Computed values

[B3LYP-D4/C-PCM] first Ge-S hydrolysis transition state (GeS₂ cluster model GeH₂(OH)-SGeH₃, aqueous), 3 further explicit waters, in pure water, associative path; at this point: Ge-O forms and 2 H transfers: distance between the central Ge and the leaving S = 2.533 Å, imaginary frequency (absolute value) = 732 cm^-1, internuclear distance of the nascent Ge–O bond = 1.970 Å, ∠(forming bond, bond to LG) = 178 deg